Simulation summary

When Sm on Zn's site in MgZn3Se4 [P-43m] (in the growth that favours it most) is calculated with r²SCAN with HSE06 band edges, the formation energy with Fermi level in mid gap is 1.02 eV.
We ran r²SCAN+rVV10 on a self-trapped hole in Cd2ZnSe3 [Imm2] (remark: no self-trapped carrier was found) and found that its trapping energy is 0.00 eV.